r²SCAN predicts that Ru diffusion by exchange with a vacancy in VN (#187) (replacing vanadium, with a vanadium-site vacancy as its partner) has a Q_B(Ru, TS) from Bader charge analysis of 0.88 e, a local magnetic moment on Ru in the transition state of 0.01 μB, a saddle-point relaxation volume of 4.9 Å³ and a nearest ruthenium-nitrogen distance at the transition state of 2.03 Å.
r2SCAN on rescaled PBEsol geometries gives a free-standing 0.85 nm diameter [0001] nanowire of Co (#194) (22 atoms per period) a maximum atomic magnetic moment of 2.03 μB, a minimum atomic magnetic moment m_min (negative when opposite to the largest moment) of 1.82 μB and a Σμ_i over all atoms in the 22-atom cell of 42.56 μB.
PBE0-D3(BJ) on r2SCAN+rVV10 geometries predicts that the reaction Si-C + H2S → Si-SH + H-C of one molecule with one Si-C bond in hydrogenated amorphous SiCN with 39 atomic percent hydrogen (simulated as Si36N22C28H54) (one bond selected for low E_TS, r = 1.92 Å, θ(Si–C–X) = 93°/102°/146°, nearest neighbors of attacked Si: 2 N and 2 C, of leaving C: 1 H and 3 Si) (remark: the same calculation in r2SCAN+rVV10 missed its lab check on reaction energies; the glass is a bond-switching model) has a Δ_rE relative to the infinitely separated molecule and glass, negative if exoergic of -0.73 eV.
optB88-vdW//r2SCAN+rVV10 predicts that the reaction Si-H* + B2H6 → Si-B2H5* + H2 on Si(110), with one H on each top Si atom (1.25 nm² cell) (remark: r2SCAN+rVV10 missed its lab check on barriers; a lower path may exist) has a barrier height measured from the adsorbed state of 1.82 eV and a transition-state energy relative to the separated reactants of 1.55 eV.
RPBE//rev-vdW-DF2 gives Mo(N(CH3)2)2 adsorbed on Mo(321) (remark: the same calculation in rev-vdW-DF2 missed its lab check) a formation energy ΔE_f with respect to solid molybdenum and gaseous CH4, NH3 and H2 of 3.84 eV.
r2SCAN+rVV10 predicts that initially bare Si0.5Ge0.5(100), with buckled dimers (p(2×2)), after adsorbing 3.3 HF per nm² (in-plane supercell area: 1.23 nm2) (remark: from a provisional projection; one random arrangement of the alloy) has an average ICOHP of intact back bonds to Ge and Si before modification, for surface Si that bonds to 1 added F of -5.56 eV and an average ICOHP of intact back bonds to Ge and Si after modification, for surface Si bonded to 1 added F of -5.45 eV.
HSE06 on r2SCAN geometries predicts that an O atom (bonded to 2 In and 1 Zn; 3.55 Å from the defect) at an O vacancy (charge +2; the missing O was bonded to 2 Ga and 2 Zn; nearest metals Ga at 2.1 Å, Zn at 2.2 Å, Zn at 2.3 Å, Ga at 2.3 Å and In at 3.4 Å) in amorphous InGaZnO4 cooled from the melt at 3 K/ps (remark: such values missed their lab check; a learned potential made the glass) has a ¹⁷O quadrupole coupling constant (C_Q) of 5.69 MHz.
LDA predicts that perovskite-structured PbHfO3 (fully relaxed, space group R3c, pseudocubic a ≤ b ≤ c, single-domain response at constant strain, 0 K) (remark: not checked against measurements; the cell is polar, so this may be a frozen ferroelectric's response) has a smallest eigenvalue of the static dielectric tensor of 48.2, a principal static dielectric constant ε_2 (ε_1 ≤ ε_2 ≤ ε_3) of 79.1 and a maximum principal static relative permittivity of 79.8.
r2SCAN with HSE06 band edges predicts that a vanadium-on-Si substitution in alpha-Si3N4 (at the 6c position, 4 × N at ⟨d⟩ = 1.74 Å) (remark: less sure for a partly filled d or f shell; the host's gap may be too narrow; this method missed its lab check) has a trap level E_t − E_v (+/0) of 1.82 eV, a trap depth E_c − E_t (+/0) of 4.31 eV, a trap level E_t − E_v (0/−) of 3.07 eV and a trap depth E_c − E_t (0/−) of 3.06 eV.
r2SCAN+rVV10//rev-vdW-DF2 gives RhOCp adsorbed on Rh(211) (remark: the same calculation in rev-vdW-DF2 missed its lab check; a bond is so stretched that an adsorbate may be little more than its pieces; the slab's lower magnetic state isn't used) a formation energy ΔE_f with respect to solid rhodium and gaseous CH4, H2O and H2 of 4.26 eV.
LC-ωPBE-D3(BJ)/SMD//B3LYP-D4 predicts that the breaking of the boron–oxygen bond of B(OH)2–OSi(OH)3, a molecular model of borosilicate glass, by solvent water with the aid of NH3 (plus 3 explicit H2O, etchant conc. 1 M, proceeding associatively) (remark: this method missed its lab check) has an effective activation Gibbs energy at 25 °C (maximum rise above the lowest preceding minimum, reactants included) of 43.3 kJ mol⁻¹ and a common logarithm of the transition-state theory (TST) rate per bond per second in 1 molar etchant at 25 °C of 5.2.
r2SCAN+rVV10 gives a free-standing ZrO2 slab (parent phase: monoclinic P21/c, orientation: (111), cation layers: 5) (2 × (O → NH) per face per cell, cell area 49 Å²) (remark: not checked against measurements) a tensile (+) or compressive (−) surface stress along the cell's 7.33 Å axis of 3.78 N/m, a surface stress in the in-plane direction orthogonal to the 7.33 Å edge of the surface cell (positive values tensile) of 1.63 N/m and an absolute shear surface stress along the 7.33 Å lattice vector of 1.38 N/m.
r2SCAN+rVV10 predicts that Ca and Nb co-doped wurtzite GaN (16.7% and 8.33% of cation sites, respectively) (σ = 0, single SQS configuration, Ga36Ca8Nb4N48) has a mean Z*_⊥(N), perpendicular to c of -2.74 e and a mean Z*_zz of N (z ∥ c) of -2.85 e.
DD-r2SCAN gives a Si-on-Hf substitution (Si_Hf) in monoclinic HfO2 (#14) (μ_tot(q = +1) = 1 μB, μ_tot(q = 0) = 0 μB) (remark: from an extrapolated curve; such values missed their lab check) a relaxation energy in charge state +1, from the equilibrium geometry of charge state 0 of 1.26 eV and a S (q = +1, from the q = 0 geometry) of 39.
PBE0-D3(BJ)/SMD//B3LYP-D4 with no outer waters and a literature proton hydration energy predicts that the aqueous equilibrium [MoO2(C2H4NO2)(OH)(H2O)] ⇌ [MoO3(C2H4NO2)(H2O)]⁻ + H⁺ (ligand, in any protonation state: glycinate) (remark: the same calculation in ωB97M-V/SMD missed its lab check; the method's mean absolute error on like measurements is 4.1 log units) has a dissociation constant (pKa, 25 °C) of 4.6.
PBE0-D3(BJ)//ωB97X-D3(BJ) predicts that the gas-phase oxidative-addition pathway from Ni(CO)3 + CH4 to NiH(CH3)(CO)3 (remark: the same calculation in ωB97M-V missed its lab check on transition metals' reaction enthalpies; a species has a lower, rearranged form; the path may end in a higher isomer of the product) has an enthalpy change of the reaction at 298 K of 133.3 kJ mol⁻¹.
r2SCAN+rVV10 predicts that the reaction GeCl4 → GeCl3* + Cl* on OH-terminated amorphous Al2O3 (7.2 OH nm⁻²) (1.11 nm² periodic slab model) (remark: a product has no bond to the surface, and might desorb; one patch of a glass that a learned potential made; the slab has a lower form) has a bond distance of the new Ge-O bond in the final state of 1.74 Å and a bond distance of the new Cl-Al bond in the final state of 2.15 Å.
r²SCAN predicts that the fcc Rh/fcc Ir (111) interface (the lowest in energy of 3 small samples, listed from the bottom up, strained by up to 0.6%, close-packed rows parallel, with about 25% of the atoms exchanged at random between the two interfacial planes) (remark: this method missed its lab check; the mixing is imposed, and needn't be stable; it has moments that may be an artifact) has a work of adhesion (WoA) at the bottom Rh/top Ir interface, incl. demixing energy of 4.87 J m-2.
PBEsol predicts that pseudomorphic Mg on TiN(111), with a full layer of O in the places of the next N (remark: the same calculation in r2SCAN+rVV10 missed its lab check on wetting; an idealized termination) has a per-atom energy of deposited monolayer 1 relative to the unstrained bulk metal (negative if the film wets the substrate) of -0.19 eV, a ΔE_f (ML 2) per atom vs. unstrained bulk metal of -0.07 eV, a ΔE_f (ML 3) per atom vs. unstrained bulk metal of 0.04 eV, a γ(1 ML/substrate) − γ(bare substrate), with μ_metal = E_bulk of -0.39 J m-2 and an E_b per atom at 1 ML vs. free atoms (positive = bound) of 1.90 eV.
transition-state theory on RPBE//r2SCAN+rVV10 predicts that the ligand transfer O* + NbF5 → O-NbF4* + F*, which hands F to a top Si atom (originally bonded to 4 O) on amorphous SiO2 with 1.4 free OH per nm² (1.45 nm² cell) (remark: not checked against measurements; a lower path may exist; one patch of a glass that a learned potential made; the site is in a strained three-membered ring; the surface is metastable, as it has a lower form) has a log10 of the pseudo-first-order rate constant in s⁻¹ per free site, from the gas at 1 Torr and 150 °C of -18.5, a log10 of the pseudo-first-order rate constant in s⁻¹ per free site, from the gas at 1 Torr and 250 °C of -15.3 and a log10 of the pseudo-first-order rate constant in s⁻¹ per free site, from the gas at 1 Torr and 350 °C of -13.0.
r2SCAN+rVV10 gives t-ZrO2:Sc (P42/nmc) with 6.25% Sc on the cation sublattice and 1.56% charge-compensating V_O on the O sublattice (epitaxial constraint: polar phase (001), biaxial strain +1%, orientation of lowest energy for this phase, 1 SQS, Zr30Sc2O63) (remark: this method missed its lab check; functionals disagree widely) a direction-averaged clamped-strain static permittivity of 64.5, a strain-clamped static relative permittivity normal to the film, fourfold axis perpendicular to the film normal of 79.7, a smallest principal component of the clamped static dielectric tensor of 18.7, an intermediate principal low-frequency dielectric constant at constant strain, ionic plus electronic of 75.5 and a highest principal component of the static clamped-strain permittivity of 99.3.
r2SCAN+rVV10 gives HfO2 (polar orthorhombic Pca2₁) doped with Gd on 6.25% of the cation sublattice and charge-balanced by vacancies on 1.56% of O sites ((111) film, -3% biaxial strain, Hf30Gd2O63 SQS cell, single domain, axis 1 = long axis, axis 3 ∥ P (fluorite reference)) a frozen-ion piezoelectric stress coefficient e33 of 0.59 C m⁻², an ionic contribution to the piezoelectric coefficient e33 of -2.66 C m⁻² and a clamped-ion elastic constant C33 of 481 GPa.
rev-vdW-DF2 with HSE06 band edges gives an O-on-As substitution (O_As) in CuAu-ordered GaAlAs2 (atomically ordered alloy, each species in equilibrium with its pure elemental phase) (remark: not checked against measurements) a defect formation energy E^f for a mid-gap Fermi level of -1.73 eV and a most stable charge state with the Fermi level at midgap of -1 e.
ωB97M-V//ωB97X-D3(BJ) predicts that the gas-phase dissociative ionization e⁻ + GeHF2 → GeHF⁺ + F + 2 e⁻ (remark: not checked against measurements) has a thermochemical threshold E_th(0 K) of 13.50 eV.